PBEsol+U predicts that Ba₂HfOS₃ [Immm] (remark: without LO-TO splitting) has a highest-frequency Γ mode without LO–TO splitting of 386 1/cm.
HSE12 predicts that CsCuNa₄O₂Se [P4/mmm] (remark: without LO-TO splitting) has a highest-frequency Γ mode without LO–TO splitting of 663 1/cm.
r2SCAN gives Cd₃HgSeTe₃ [R3m] (remark: without LO-TO splitting) a highest-frequency Γ mode without LO–TO splitting of 180 1/cm.
PBEsol gives MoRu [Pmma] (remark: without LO-TO splitting) a highest-frequency Γ mode without LO–TO splitting of 214 1/cm.